First-principles data

At the SCAN level, trigonal TaNb2Cr3N6 (space group P31m) (remark: doubtful: it includes the strain energy of another functional's geometry) shows an enthalpy of mixing ΔH_mix from the P3m1 end members NbCrN2 and TaCrN2 of -4.655 meV atom⁻¹.